Computed values

1. unsupported (11-20)-oriented slab of 9 cation layers from the P-3m1 hexagonal polymorph of La2O3, indexed on a 3.9 × 3.9 × 6.1 Å cell, bare: r2SCAN+rVV10 (remark: not checked against measurements) interlayer spacing between cation layers 1 and 2 (numbered from the surface, averaged over both faces) 1.860 Å, interlayer spacing between cation layers 2 and 3 (numbered from the surface, averaged over both faces) 2.013 Å, interlayer spacing between cation layers 3 and 4 (numbered from the surface, averaged over both faces) 1.958 Å, interlayer spacing between cation layers 4 and 5 (numbered from the surface, averaged over both faces) 1.967 Å
2. vacuum-separated ZrO2 (011) slab containing 8 cation planes and constructed from the non-centrosymmetric orthorhombic structure (space group Pca2_1), polar axis c, at -1.5% biaxial strain, bare: r2SCAN+rVV10 (remark: not checked against measurements; it may have no barrier to the lower form; only metastable) interplanar spacing of cation planes 1 and 2, indexed from the surface the polarization points toward 1.786 Å, interplanar spacing of cation planes 2 and 3, indexed from the surface the polarization points toward 1.792 Å, interplanar spacing of cation planes 3 and 4, indexed from the surface the polarization points toward 1.809 Å, interplanar spacing of cation planes 4 and 5, indexed from the surface the polarization points toward 1.895 Å, interplanar spacing of cation planes 5 and 6, indexed from the surface the polarization points toward 1.739 Å, interplanar spacing of cation planes 6 and 7, indexed from the surface the polarization points toward 1.996 Å
3. freestanding (011)-oriented monoclinic Hf0.5Zr0.5O2 (P21/c) thin film with a thickness of 8 cation layers, Hf and Zr in alternate planes, with 3 NH3 taken up on each face per 38 Å² cell: r2SCAN+rVV10 (remark: not checked against measurements; sensitive to the arrangement of H) distance between cation planes 1 and 2, counting from the side with the higher vacuum potential 1.491 Å, distance between cation planes 2 and 3, counting from the side with the higher vacuum potential 2.166 Å, distance between cation planes 3 and 4, counting from the side with the higher vacuum potential 1.535 Å, distance between cation planes 4 and 5, counting from the side with the higher vacuum potential 2.153 Å, distance between cation planes 5 and 6, counting from the side with the higher vacuum potential 1.540 Å, distance between cation planes 6 and 7, counting from the side with the higher vacuum potential 2.154 Å